DFT results

formula; system; functional; remark; O 1s binding energy shift without final-state effects, relative to the O average in the defect-free film [eV]; ΔEB(O 1s, initial state) with respect to the same site in the defect-free cell [eV]
amorphous InGaZnO₄; "O atom (bonded to 2 Ga and 1 Zn; 3.82 Å from the defect) at an O vacancy (charge 0; the missing O was bonded to 2 Ga and 1 Zn; nearest metals Ga at 1.6 Å, Ga at 1.6 Å, Zn at 2.0 Å, Zn at 3.8 Å and In at 3.8 Å)"; r2SCAN meta-GGA; "not checked against measurements; a learned potential made the glass; with the core hole its sign may differ"; 0.68; -0.01